Simulation summary

Calculations on a (11-20) film of MnFe2Co (about 7 Å thick, with Ni for the outermost Mn) with PBEsol (remark: doubtful) yield an average nearest-neighbor distance of 2.371 angstrom, a thickness between the outermost atoms of 6.155 angstrom and a nearest-neighbour separation between a substitutional atom and the host film of 2.380 angstrom.
With vdW-DF-C09, we obtain for an isolated sheet of Sr2SeBr2 [R-3m] (2-layer slab) a valence band maximum below the vacuum level of 6.87 eV.
With r2SCAN, we obtain for Hf3Zr2C5 [I4/mmm] a density of electronic states g(E) within roughly 0.4 eV on either side of the Fermi level of 0.131 states/eV per atom.
With PET-OMAD-S (machine-learned potential), we obtain for a neutral Cu vacancy (site 2 of 3) in Al4Cu3Ru [P4/mmm] (32-site supercell, all Δμ = 0 relative to the elemental phases) a formation energy E_f of 0.30 eV.
With B3PW91, we obtain for Co incorporated on the Zn sublattice (site 2 of 2) in 4H-zinc sulfide [P63mc] (1 in every 16 substituted) a calculated largest spacing between adjacent energy levels near the Fermi level of 3.263 eV, a calculated occupied-unoccupied gap of 3.263 eV, a M_tot per cell of 3 μ_B and a maximum site-projected spin moment of 2.507 μ_B. Experiment gives undoped ZnS (4H, P63mc) a band gap of 3.85 eV.
Calculations on AgCoTi4 [P4/mmm] with MACE-MPA-0 (machine-learned potential) yield a formation energy from the elements of -0.18 eV atom⁻¹.
Calculations on the (1 0 1) surface of InSc8S4 [I4/m] (6.9 Å thick) with PBEsol yield a calculated energy gap of 0.00 eV.
With LDA, we obtain for the (1 0 0) surface of IrAsTe [P21/c] (12.4 Å thick) an electron affinity of 4.49 eV.
Calculations on AlAg5La6 [Cmmm] with HSE06 (remark: doubtful: it includes the strain energy of another functional's geometry) yield a formation energy from the elements of -0.30 eV atom⁻¹.
Calculations on neutral In on the As site (site 2 of 3) in In8N3As5 [Pmm2] (32-atom supercell) with r2SCAN yield a mean outward NN displacement Δr around the defect of 0.124 angstrom and a largest atomic shift in the host crystal of 0.259 angstrom.
Calculations on In substituting for Si in Zr2Ti2GeSi [P4mm] (1 in 4) with r2SCAN yield a density of electronic states g(E) within roughly 0.4 eV on either side of the Fermi level of 0.828 states/eV per atom.
Calculations on the (11-20) surface of Ba2Ga3Si [P-6m2] (4.3 Å film) with r2SCAN+SOC yield a density of electronic states g(E) within roughly 0.2 eV on either side of the Fermi level of 0.721 states/eV per atom.
Calculations on InCo4O8 [F-43m] with HSE12 (remark: doubtful: the run may have ended in a false, metastable or unconverged electronic or spin state) yield a maximum site-projected spin moment of 0.200 μ_B.
With PBEsol, we obtain for Zr incorporated on the Ti sublattice in Al6WTi [C2/m] (1 in every 6 substituted) a substitution energy E_sub of -0.07 eV.
With HSE06, we obtain for the (1 0 0) surface of CuNiLaSi2 [P4/nmm] (4.1 Å thick) (remark: doubtful: it includes the strain energy of another functional's geometry) a surface formation energy of 1.41 J/m^2.
With PET-OMat-S (machine-learned potential), we obtain for Cd incorporated on the Zn sublattice (site 2 of 2) in WZn3N4 [Pmn21] (1 in every 12 substituted) a substitution energy E_sub of 1.00 eV.
Calculations on a neutral I interstitial in SrCuO6I [P312] (27-atom cell) with HSE06 (remark: doubtful: two programs disagree under PBEsol) yield a calculated largest spacing between adjacent energy levels near the Fermi level of 3.631 eV, a calculated occupied-unoccupied gap of 3.631 eV, a M_tot per cell of 3 μ_B and a maximum site-projected spin moment of 0.754 μ_B.
Calculations on the (0 1 0) surface of AgSrBa2 [Pnma] (16.6 Å thick) with r2SCAN yield a calculated energy gap of 0.00 eV.
With PBEsol, we obtain for a (100) surface slab of Sn3ScMg2 (~9 Å thick ({110} of the parent tetragonal lattice), outermost Mg replaced by Zn) an average nearest-neighbor distance of 2.985 angstrom, a thickness between the outermost atoms of 6.984 angstrom and a nearest-neighbour separation between a substitutional atom and the host film of 2.899 angstrom.
Calculations on Ni2TaTe3 [P21/m] with r2SCAN+rVV10 yield a density of electronic states g(E) within roughly 0.4 eV on either side of the Fermi level of 0.521 states/eV per atom.
Calculations on Ba2AgPd3Zn4 [C222] with HSE06 yield a calculated energy gap of 0.00 eV.
With PBEsol, we obtain for Pt2SnSTe4Se [Cm] a volume of 24.4 Å3/atom.
With rMS-RPBEl, we obtain for Ti10B3C3Si4 [P2/m] (remark: doubtful: it includes the strain energy of another functional's geometry) an excess enthalpy over a mechanical mixture of R-3m Ti5C3Si2 and R-3m Ti5B3Si2 of -8.005 meV atom⁻¹.
With vdW-DF2, we obtain for Al2PSb [Pmn21] a G_VRH of 35.22 GPa, a polycrystalline Young's modulus (Hill) of 86.64 GPa, a Voigt-Reuss-Hill Poisson ratio ν_VRH of 0.230, an empirically estimated Vickers hardness of 5.318 GPa, a polycrystalline longitudinal elastic wave velocity v_l of 5.562 km/s and a speed of sound (shear waves, polycrystal) of 3.293 km/s.